First-principles data

* alpha-quartz silica [P3221], magnesium-phosphorus pair (MgSi–PSi), total magnetic moment 1 μB for q = -2 and 0 μB for q = -3: HISS (remark: one charge is never the lowest (negative U); the pair isn't bound at some charges; an unsure charge correction) mass-weighted lattice relaxation ΔQ between the -2 and -3 charge states 6.56 amu^½ Å, ΔR_max between charge states -2 and -3 1.16 Å
* cubic diamond (carbon), substitutional gold atom (AuC), total magnetic moment 1 μB for q = +2 and 2 μB for q = +1: HISS (remark: the spin is unsure) mass-weighted lattice relaxation ΔQ between the +2 and +1 charge states 1.50 amu^½ Å, ΔR_max between charge states +2 and +1 0.09 Å
* baddeleyite (zirconia), nitrogen in an interstitial position (N_i), N↑ − N↓ equivalent to 0 μB at q = +5 and 1 μB at q = +4, higher-lying local minimum at q = +5: HSE06 (remark: one charge is never the lowest (negative U); an unsure charge correction) mass-weighted lattice relaxation ΔQ between the +5 and +4 charge states 2.42 amu^½ Å, ΔR_max between charge states +5 and +4 0.28 Å
* substitutional As on the Al site near the interface of Al2O3 on cation-terminated In0.5Ga0.5As(001), 2.1 Å into the amorphous Al2O3 from interface 1, the upper cation-terminated (001) face of In0.5Ga0.5As against Al2O3, at a site bonded to 6 O: HSE06 (remark: one site in one model; one charge is only metastable; this method missed its lab check; includes rebonding) 1D configuration coordinate offset ΔQ, charge states +2/+1 4.8 amu^½ Å
* anatase TiO2 [I41/amd], N on O's site, net spin 1 μB at charge +2 and 0 μB at charge +1, in a metastable form at charge +2: HISS (remark: one charge is never the lowest (negative U)) mass-weighted lattice relaxation ΔQ between the +2 and +1 charge states 2.94 amu^½ Å, ΔR_max between charge states +2 and +1 0.25 Å
* β-Si3N4 [P63/m], P on Si's site next to P on Si's site, net spin 1 μB at charge +1 and 0 μB at charge 0, in a metastable form at charge 0: r2SCAN (remark: one charge is never the lowest (negative U)) mass-weighted lattice relaxation ΔQ between the +1 and 0 charge states 2.64 amu^½ Å, ΔR_max between charge states +1 and 0 0.54 Å
* diamond cubic Si [Fd-3m], Bi on Si's site next to Te on Si's site, net spin 0 μB at charge +1 and 1 μB at charge 0: r2SCAN (remark: it has rearranged away from the named sites; depends on the cell's size) mass-weighted lattice relaxation ΔQ between the +1 and 0 charge states 0.73 amu^½ Å, ΔR_max between charge states +1 and 0 0.05 Å
* sapphire (alumina), fluorine-vacancy pair (FO–VO), N↑ − N↓ equivalent to 0 μB at q = +3 and 1 μB at q = +2, higher-lying local minimum at q = +2: r2SCAN (remark: the pair isn't bound at some charges) mass-weighted lattice relaxation ΔQ between the +3 and +2 charge states 2.09 amu^½ Å, ΔR_max between charge states +3 and +2 0.23 Å